Calculated properties

| crystal | symmetry | system | functional | remark | Zr-91 spin-dipolar hyperfine constant A_dip (A∥ = A_iso + 2A_dip) [MHz] |
|---|---|---|---|---|---|
| baddeleyite (ZrO2) | - | La at the Zr position next to the O vacancy, charge 0, spin 1/2, on the O site with 3 Zr at a mean 2.09 Å, about C1 symmetry, nucleus: Zr with 6 O at 2.03 to 2.28 Å, with the most spin | r2SCAN on HSE06 geometries | hardly checked against measurements for such a metal; the orbital term is left out, and may be large; the isotropic part lacks core polarization; in a test radical the isotropic part was over 25% off the all-electron value | -14.1 |
| HfZrO4 | Pc | La on Hf's site next to a vacancy of O, polar orthorhombic phase, Hf and Zr in alternate (001) planes, charge +2, spin 1/2, on the O site with 2 Hf and 1 Zr at a mean 2.11 Å, about C1 symmetry, nucleus: Zr with 7 O at 2.05 to 2.23 Å, 3.16 Å from the atom with the most spin | DD-PBE0 on HSE06 geometries | the defect's images may have set the spin's place; the isotropic part lacks core polarization | -0.33 |